Simulation summary

crystal & symmetry & case & method & remark & result \\
\hline
rhombohedral Pb$_{6}$CdSe$_{7}$ & R-3m, No. 166 & - & GGA-PBEsol & doubtful: the gap is so narrow that the bands may be inverted & CBM effective mass 0.11 m₀ \\
rhombohedral ordered MgSn$_{0.5}$Si$_{0.5}$O$_{3}$ & R3, No. 146 & biaxial ε$_{∥}$ = -1.5%, (0001) plane & GGA-PBE & - & strain-induced change in total energy 6.647 meV/atom; average in-plane stress (σ$_{xx}$ + σ$_{yy}$)/2 (tensile > 0) -6.678 GPa \\
tetragonal HfNb$_{4}$N$_{5}$ & I4/m, No. 87 & - & GGA-PBE & - & formation energy per atom -1.21 eV per atom \\
cubic ordered Ga$_{0.75}$Al$_{0.25}$N & P-43m, No. 215 & -1% strain applied along the [111] axis & SevenNet-0+D3(BJ) (machine-learned potential) & - & atomic volume 11.2 Å³ per atom \\
B2 HfOs & - & biaxial ε$_{∥}$ = +2%, (111) plane & rev-vdW-DF2 & - & DOS near E$_{F}$ (about ±0.2 eV) 0.139 states/eV per atom; strain-induced change in total energy 16.84 meV/atom; average in-plane stress (σ$_{xx}$ + σ$_{yy}$)/2 (tensile > 0) 7.879 GPa \\
VMn2Al & P42/mmc & - & r²SCAN & doubtful: it includes the strain energy of another functional's geometry & formation energy per atom -0.27 eV per atom \\
tetragonal TaAlN & P4/nmm, No. 129 & - & GGA-PBE & - & formation energy per atom -0.58 eV per atom \\
β-Si3N4 & P63/m & +2.25% biaxial strain in the (11-20) plane, other dimensions held & GGA-PBEsol & - & m$_{h}$* (harmonic average over directions) 1.007 m₀; strain-induced change in total energy 18.28 meV/atom; average in-plane stress (σ$_{xx}$ + σ$_{yy}$)/2 (tensile > 0) 12.06 GPa \\
PtCoNiSi6 & Imm2 & - & MACE-MPA-0 (machine-learned potential) & - & lowest ω$_{opt}$(Γ) (< 0 if imaginary) 77.26 cm-1 \\
cubic NaSr$_{2}$OsS$_{6}$ & Fm-3m, No. 225 & pressurized to 3 GPa & GGA-PBEsol & - & atomic volume 21.0 Å³ per atom \\
cubic Au$_{3}$Zn & Pm-3m, No. 221 & - & PET-OMat-S (machine-learned potential) & - & isotropic shear modulus μ (Hill approximation) 17.16 GPa; Young's modulus (Voigt–Reuss–Hill average) 49.24 GPa; elastic modulus C$_{11}$ 137.1 GPa; elastic modulus C$_{12}$ 119.7 GPa; elastic modulus C$_{44}$ 26.90 GPa; Poisson's ratio ν$_{H}$ in the Hill approximation 0.435 \\
InBi & Pmmn & - & r²SCAN & - & DOS near E$_{F}$ (about ±0.4 eV) 0.444 states/eV per atom; isotropic shear modulus μ (Hill approximation) 15.10 GPa; Young's modulus (Voigt–Reuss–Hill average) 40.94 GPa; Poisson's ratio ν$_{H}$ in the Hill approximation 0.355; speed of sound (longitudinal, polycrystalline) 2.738 km/s; aggregate shear-wave velocity V$_{S}$ 1.296 km/s \\
CN₂Ta₂W & Pm & uniaxial strain ∥ [001]: +1.2% & r2SCAN+rVV10 & - & DOS near E$_{F}$ (about ±0.2 eV) 0.132 states/eV per atom \\
hexagonal ReWMo$_{2}$S$_{8}$ & P-6m2, No. 187 & - & optB88-vdW & - & DOS near E$_{F}$ (about ±0.4 eV) 0.251 states/eV per atom \\
orthorhombic Ir$_{2}$NiSi$_{6}$ & Immm, No. 71 & - & MACE-MPA-0 (machine-learned potential) & - & isotropic shear modulus μ (Hill approximation) 35.42 GPa; Young's modulus (Voigt–Reuss–Hill average) 99.52 GPa \\
tetragonal Ti$_{2}$MnFe & P4/mmm, No. 123 & - & SevenNet-l3i5 (machine-learned potential) & - & atomic volume 13.1 Å³ per atom \\